Simulation summary

r2SCAN+rVV10 predicts that the reaction O-H* + TiF4 → O-TiF3* + HF (first ligand exchange) on hydroxylated HfO2(-111) of the monoclinic phase, with 2.3 terminal and 2.3 bridging OH groups per nm² (1.31 nm² supercell) (remark: charges from the smooth valence density) has a Bader atomic charge on the reacting H centre at the saddle point of 0.69 e, a Bader atomic charge on the reacting Ti centre at the saddle point of 2.38 e and a Bader atomic charge on the reacting F centre at the saddle point of -0.76 e.